DFT results

r2SCAN with spin–orbit coupling predicts that electrons in tetragonal ThNI in P4/nmm, no. 129 has a Seebeck coefficient S at T = 300 K and doping concentration 1e+18 cm⁻³ of -502 μV K⁻¹, a Seebeck coefficient S at T = 300 K and doping concentration 1e+19 cm⁻³ of -307 μV K⁻¹, a Seebeck coefficient S at T = 300 K and doping concentration 1e+20 cm⁻³ of -128 μV K⁻¹ and a Seebeck coefficient S at T = 300 K and doping concentration 1e+21 cm⁻³ of -25 μV K⁻¹.

r2SCAN with spin–orbit coupling predicts that holes in orthorhombic ordered Mg0.5Zn0.5Se in Pna21, no. 33 has a Seebeck coefficient S at T = 300 K and doping concentration 1e+18 cm⁻³ of 553 μV K⁻¹, a Seebeck coefficient S at T = 300 K and doping concentration 1e+19 cm⁻³ of 356 μV K⁻¹, a Seebeck coefficient S at T = 300 K and doping concentration 1e+20 cm⁻³ of 171 μV K⁻¹ and a Seebeck coefficient S at T = 300 K and doping concentration 1e+21 cm⁻³ of 51 μV K⁻¹.

HSE06 with spin–orbit coupling gives holes in orthorhombic BiInTe in Pnma, no. 62 a Seebeck coefficient S at T = 300 K and doping concentration 1e+18 cm⁻³ of 455 μV K⁻¹, a Seebeck coefficient S at T = 300 K and doping concentration 1e+19 cm⁻³ of 261 μV K⁻¹, a Seebeck coefficient S at T = 300 K and doping concentration 1e+20 cm⁻³ of 108 μV K⁻¹ and a Seebeck coefficient S at T = 300 K and doping concentration 1e+21 cm⁻³ of 29 μV K⁻¹.

r2SCAN with spin–orbit coupling predicts that electrons in monoclinic C12H22CaO14 in C2, no. 5 (remark: The electrons are so heavy that they may hop rather than move in bands, which the calculation assumes) has a Seebeck coefficient S at T = 300 K and doping concentration 1e+18 cm⁻³ of -690 μV K⁻¹, a Seebeck coefficient S at T = 300 K and doping concentration 1e+19 cm⁻³ of -491 μV K⁻¹, a Seebeck coefficient S at T = 300 K and doping concentration 1e+20 cm⁻³ of -292 μV K⁻¹ and a Seebeck coefficient S at T = 300 K and doping concentration 1e+21 cm⁻³ of -91 μV K⁻¹.

r2SCAN with spin–orbit coupling predicts that holes in tetragonal Cu2InGaSe4 in I-4, no. 82 (remark: The undoped crystal's own electrons and holes change the coefficient by 10 μV/K or more up to 10¹⁹ per cm³ at 600 K and up to 10²⁰ at 900 K, and the second set's often at heavier doping and lower temperature too. Those values, of which some even have their sign reversed, hang on the gap, and on giving electrons and holes the same relaxation time. r2SCAN usually makes a gap too narrow. HSE06 gives these bands a gap of 1.03 eV) has a Seebeck coefficient S at T = 300 K and doping concentration 1e+18 cm⁻³ of 538 μV K⁻¹, a Seebeck coefficient S at T = 300 K and doping concentration 1e+19 cm⁻³ of 348 μV K⁻¹, a Seebeck coefficient S at T = 300 K and doping concentration 1e+20 cm⁻³ of 178 μV K⁻¹ and a Seebeck coefficient S at T = 300 K and doping concentration 1e+21 cm⁻³ of 72 μV K⁻¹.

HSE06 with spin–orbit coupling gives holes in rhombohedral ordered ZnTe0.2Se0.8 in R3m, no. 160 a Seebeck coefficient S at T = 300 K and doping concentration 1e+18 cm⁻³ of 395 μV K⁻¹, a Seebeck coefficient S at T = 300 K and doping concentration 1e+19 cm⁻³ of 198 μV K⁻¹ and a Seebeck coefficient S at T = 300 K and doping concentration 1e+20 cm⁻³ of 39 μV K⁻¹.

r2SCAN with spin–orbit coupling gives holes in SrCu4As2 in R-3m (remark: The undoped crystal's own electrons and holes change the coefficient by 10 μV/K or more up to 10²¹ per cm³ at 300 K, up to 10²¹ at 600 K and up to 10²¹ at 900 K, and the second set's often at heavier doping and lower temperature too. Those values, of which some even have their sign reversed, hang on the overlap, and on giving electrons and holes the same relaxation time. r2SCAN can close a real gap. HSE06 gives these bands no gap) a Seebeck coefficient S at T = 300 K and doping concentration 1e+18 cm⁻³ of -13 μV K⁻¹, a Seebeck coefficient S at T = 300 K and doping concentration 1e+19 cm⁻³ of -13 μV K⁻¹, a Seebeck coefficient S at T = 300 K and doping concentration 1e+20 cm⁻³ of -14 μV K⁻¹ and a Seebeck coefficient S at T = 300 K and doping concentration 1e+21 cm⁻³ of -10 μV K⁻¹.

r2SCAN with spin–orbit coupling predicts that electrons in C2H5KN3O3PS2 in P-1 (remark: The electrons are so heavy that they may hop rather than move in bands, which the calculation assumes) has a Seebeck coefficient S at T = 300 K and doping concentration 1e+18 cm⁻³ of -684 μV K⁻¹, a Seebeck coefficient S at T = 300 K and doping concentration 1e+19 cm⁻³ of -485 μV K⁻¹, a Seebeck coefficient S at T = 300 K and doping concentration 1e+20 cm⁻³ of -287 μV K⁻¹ and a Seebeck coefficient S at T = 300 K and doping concentration 1e+21 cm⁻³ of -93 μV K⁻¹.

r2SCAN with spin–orbit coupling gives holes in γ-Bi2MoO6 a Seebeck coefficient S at T = 300 K and doping concentration 1e+18 cm⁻³ of 629 μV K⁻¹, a Seebeck coefficient S at T = 300 K and doping concentration 1e+19 cm⁻³ of 431 μV K⁻¹, a Seebeck coefficient S at T = 300 K and doping concentration 1e+20 cm⁻³ of 238 μV K⁻¹ and a Seebeck coefficient S at T = 300 K and doping concentration 1e+21 cm⁻³ of 92 μV K⁻¹.

HSE06 with spin–orbit coupling predicts that electrons in tetragonal ZnBeSi2N4 in I-4, no. 82 has a Seebeck coefficient S at T = 300 K and doping concentration 1e+18 cm⁻³ of -386 μV K⁻¹, a Seebeck coefficient S at T = 300 K and doping concentration 1e+19 cm⁻³ of -197 μV K⁻¹ and a Seebeck coefficient S at T = 300 K and doping concentration 1e+20 cm⁻³ of -59 μV K⁻¹.

r2SCAN with spin–orbit coupling predicts that electrons in α-cristobalite GaPO4 has a Seebeck coefficient S at T = 300 K and doping concentration 1e+18 cm⁻³ of -411 μV K⁻¹, a Seebeck coefficient S at T = 300 K and doping concentration 1e+19 cm⁻³ of -220 μV K⁻¹ and a Seebeck coefficient S at T = 300 K and doping concentration 1e+20 cm⁻³ of -72 μV K⁻¹.

HSE06 with spin–orbit coupling gives holes in orthorhombic BaSrMgAsP in Cmc21, no. 36 a Seebeck coefficient S at T = 300 K and doping concentration 1e+18 cm⁻³ of 440 μV K⁻¹, a Seebeck coefficient S at T = 300 K and doping concentration 1e+19 cm⁻³ of 253 μV K⁻¹, a Seebeck coefficient S at T = 300 K and doping concentration 1e+20 cm⁻³ of 125 μV K⁻¹ and a Seebeck coefficient S at T = 300 K and doping concentration 1e+21 cm⁻³ of 51 μV K⁻¹.

HSE06 with spin–orbit coupling predicts that electrons in Hf2(CN2)N2 in P-3m1 has a Seebeck coefficient S at T = 300 K and doping concentration 1e+18 cm⁻³ of -571 μV K⁻¹, a Seebeck coefficient S at T = 300 K and doping concentration 1e+19 cm⁻³ of -374 μV K⁻¹, a Seebeck coefficient S at T = 300 K and doping concentration 1e+20 cm⁻³ of -188 μV K⁻¹ and a Seebeck coefficient S at T = 300 K and doping concentration 1e+21 cm⁻³ of -45 μV K⁻¹.

HSE06 with spin–orbit coupling predicts that electrons in triclinic Mg(AsF6)2 in P-1, no. 2 has a Seebeck coefficient S at T = 300 K and doping concentration 1e+18 cm⁻³ of -476 μV K⁻¹, a Seebeck coefficient S at T = 300 K and doping concentration 1e+19 cm⁻³ of -281 μV K⁻¹, a Seebeck coefficient S at T = 300 K and doping concentration 1e+20 cm⁻³ of -112 μV K⁻¹ and a Seebeck coefficient S at T = 300 K and doping concentration 1e+21 cm⁻³ of -25 μV K⁻¹.

r2SCAN with spin–orbit coupling gives holes in wadeite (K2ZrSi3O9) (remark: The holes are so heavy that they may hop rather than move in bands, which the calculation assumes) a Seebeck coefficient S at T = 300 K and doping concentration 1e+18 cm⁻³ of 768 μV K⁻¹, a Seebeck coefficient S at T = 300 K and doping concentration 1e+19 cm⁻³ of 570 μV K⁻¹, a Seebeck coefficient S at T = 300 K and doping concentration 1e+20 cm⁻³ of 372 μV K⁻¹ and a Seebeck coefficient S at T = 300 K and doping concentration 1e+21 cm⁻³ of 180 μV K⁻¹.

HSE06 with spin–orbit coupling gives holes in orthorhombic La2CuSbS5 in Ima2, no. 46 a Seebeck coefficient S at T = 300 K and doping concentration 1e+18 cm⁻³ of 596 μV K⁻¹, a Seebeck coefficient S at T = 300 K and doping concentration 1e+19 cm⁻³ of 400 μV K⁻¹, a Seebeck coefficient S at T = 300 K and doping concentration 1e+20 cm⁻³ of 225 μV K⁻¹ and a Seebeck coefficient S at T = 300 K and doping concentration 1e+21 cm⁻³ of 121 μV K⁻¹.